Simulation summary

Calculations on a Si atom (bonded to 3 C and Cl) of intact adsorbed SiMe3Cl on fluorinated monoclinic HfO2(001), with 7.6 bridging F per nm² (coverage 0.95 per nm²) with r2SCAN ΔSCF on r2SCAN+rVV10 geometries (remark: its lab check passed, but had no case like this; one of several forms of this termination; the surface is metastable, as it has a lower form; at best metastable, as a reacted form is lower) yield a BE(Si 2p3/2) relative to E_vac of the surface prior to adsorption (single-line experimental calibration) of 107.16 eV. With PBEsol ΔSCF on r2SCAN+rVV10 geometries, we obtain for a surface Si atom (bonded to 3 Co and 2 Si, and to N of the adsorbate; 0.1 Å above the adsorbate-free surface's top heavy atom; one of 3 alike) beside intact adsorbed ZrCp(NMe2)3 on adsorbate-free (111) surface of CoSi2 with Si/Co/Si as its top three atomic layers (coverage 0.91 per nm²) (remark: its lab check passed, but had no case like this; partly dissociated, with a bond stretched by over 18%) a Si 2p3/2 binding energy (referenced to the Fermi level, calibrated to one measured line) of 99.55 eV and a silicon 2p3/2 core-electron binding energy shift (ΔCEBE) from the same level in the substrate of -0.02 eV. Calculations on a surface Si atom (bonded to Si and 2 Ge, and to C of the adsorbate; 2.0 Å below the adsorbate-free surface's top heavy atom) beside reacted AlMe3 (split into C2H6AlCl (with Cl from the slab, on Cl) and CH3 (on Si)) on Si0.5Ge0.5(100)-(2×1), with one Cl on each dimer atom (coverage 0.82 per nm²) with PBEsol ΔSCF on r2SCAN+rVV10 geometries (remark: its lab check passed, but had no case like this; one random arrangement of the alloy; other products may be lower) yield a BE(Si 2p3/2) relative to E_vac of the surface prior to adsorption (single-line experimental calibration) of 105.43 eV and a silicon 2p3/2 core-electron binding energy shift (ΔCEBE) from the same level in the substrate of 0.07 eV. With r2SCAN ΔSCF on r2SCAN+rVV10 geometries, we obtain for a surface Si atom (bonded to 4 Si, and to O of the adsorbate; level with the adsorbate-free surface's top heavy atom) beside intact adsorbed MeOH on clean Si(111)(2×2), adatom–rest-atom model (coverage 0.65 per nm²) (remark: the real surface's full reconstruction is left out) a BE(Si 2p3/2) relative to E_vac of the surface prior to adsorption (single-line experimental calibration) of 105.23 eV, a silicon 2p3/2 core-electron binding energy shift (ΔCEBE) from the same level in the substrate of 1.15 eV, a Si 2p3/2 initial-state shift vs. the substrate line of 1.27 eV and a final-state (screening) contribution to the Si 2p3/2 binding energy shift from the substrate line of -0.12 eV. Calculations on a surface Si atom (bonded to 2 Si and 4 Ti, and to Si of the adsorbate; 0.1 Å below the adsorbate-free surface's top heavy atom; one of 2 alike) beside reacted SiCl2 (split into Si (on Si and Ti) and 2 × Cl (on Ti)) on clean C54 TiSi2(001) surface (coverage 0.64 per nm²) with RPBE ΔSCF on r2SCAN+rVV10 geometries (remark: its lab check passed, but had no case like this; the thin slab distorts; the surface is metastable, as it has a lower form; other products may be lower) yield a Si 2p3/2 binding energy (referenced to the Fermi level, calibrated to one measured line) of 99.14 eV and a silicon 2p3/2 core-electron binding energy shift (ΔCEBE) from the same level in the substrate of 0.06 eV. Calculations on a Si atom (in C3H9Si; bonded to 3 C, and to O of the surface) of reacted SiMe3Cl (split into C3H9Si (on O) and Cl (on W)) on W(110), with half a layer of O in threefold hollows (2×1) (coverage 0.88 per nm²) with r2SCAN ΔSCF on r2SCAN+rVV10 geometries (remark: its lab check passed, but had no case like this; other products may be lower) yield a Si 2p3/2 binding energy (referenced to the Fermi level, calibrated to one measured line) of 101.01 eV. With PBEsol ΔSCF on r2SCAN+rVV10 geometries, we obtain for a Si atom (in Cl3Si; bonded to 3 Cl, and to Zr of the surface) of the adsorbed product of the step SiCl3* → SiCl2* + Cl* (earlier: Si2Cl6 dissociates at its bond to SiCl3; SiCl3 = trichlorosilyl) on bare monoclinic-phase ZrO2 (-111) substrate (coverage 0.75 per nm²) (remark: its lab check passed, but had no case like this; the product may have lower forms) a BE(Si 2p3/2) relative to E_vac of the surface prior to adsorption (single-line experimental calibration) of 106.39 eV. Calculations on a Si atom (bonded to 2 H, and to O of the surface) of intact adsorbed SiH2 on alpha-quartz SiO2(0001) bearing 9.7 geminal silanol groups per square nanometer (coverage 0.70 per nm²) with r2SCAN ΔSCF on r2SCAN+rVV10 geometries (remark: its lab check passed, but had no case like this) yield a BE(Si 2p3/2) relative to E_vac of the surface prior to adsorption (single-line experimental calibration) of 105.70 eV, a silicon 2p3/2 core-electron binding energy shift (ΔCEBE) from the same level in the substrate of -2.99 eV, a Si 2p3/2 initial-state shift vs. the substrate line of -2.70 eV and a final-state (screening) contribution to the Si 2p3/2 binding energy shift from the substrate line of -0.29 eV.